Crystal; System; Theory; Remark; Result
Mg solute at the (10-13)[1-210] symmetrical tilt grain boundary in hcp Ru; 1 solute atom per 0.67 nm²; RPBE; the same calculation in r2SCAN missed its lab check; impurity segregation energy from substitutional solution in bulk ruthenium, energetically most favourable site (negative if bound) -0.64 eV
In segregated to the coincidence interface between Ru(0001) and O-terminated alpha-quartz SiO2(0001); solute coverage 1 atom per 0.82 nm², 13:4 coincidence cell, 13.9° rotation, SiO2 strained -0.9% and -0.9%; DFT-PBEsol; "not checked against measurements; an idealized interface, with no sites tried inside the SiO2"; impurity segregation energy from substitutional solution in bulk ruthenium, energetically most favourable site (negative if bound) -1.76 eV
magnesium at the coincidence-lattice interface of ruthenium (0001) with the nitrogen-terminated (111) face of TiN; solute coverage 1 atom per 1.01 nm², 16:13 coincidence cell, 13.9° rotation, TiN strained 0.3% and 0.3%; RPBE; "not checked against measurements; an idealized interface, with no sites tried inside the TiN"; impurity segregation energy from substitutional solution in bulk ruthenium, energetically most favourable site (negative if bound) -1.99 eV
Ru(0001)/β-Si3N4(0001) CSL heterointerface containing Pt; on the most strongly compressed Ru site, 1.58 nm²/solute, 25:3 matched surface cells, rotated 30°, Si3N4 strained by 2.6%/2.6%; DFT-r2SCAN; "not checked against measurements; an idealized interface, with no sites tried inside the Si3N4"; impurity segregation energy with respect to the substitutional position in bulk Ru (negative = attractive) 0.11 eV
aluminum segregated at the Ru(0001)∥N-terminated WC-type TaN(0001) coincidence interface; solute occupying an Ru site 1.0 Å from the interface plane, one per 1.01 nm², surface cells matched 16:13, rotated by 13.9°, TaN strained 2.2% and 2.2%; DFT-r2SCAN; "not checked against measurements; an idealized interface, with no sites tried inside the TaN"; impurity segregation energy with respect to the substitutional position in bulk Ru (negative = attractive) -0.61 eV